{"compound": "Sr2CaTa3O9", "space_group": "Cmmm", "method": "DFT-PBE", "mean density of states in a window of roughly ±0.4 eV centred on E_F [states/eV per atom]": 0.221}
{"compound": "cubic LaFeO3", "space_group": "Pm-3m", "system": "P = 7.5 GPa", "method": "PBEsol+U", "computed VBM–CBM gap [eV]": 0.00}
{"compound": "hexagonal TiSiC2", "space_group": "P63mc", "system": "uniaxial ε_[0001] = +3%, ε_⊥ = 0", "method": "LAK", "E_strain [meV per atom]": 12.13, "uniaxial stress (tension positive) [GPa]": 10.50}
{"compound": "TiO2(B)", "system": "uniaxial strain ε = +2.4% along [010]", "method": "DFT-PBE", "longest O bond length in the first coordination shell [Å]": 2.144, "strain averaged over the two transverse directions [%]": -0.706}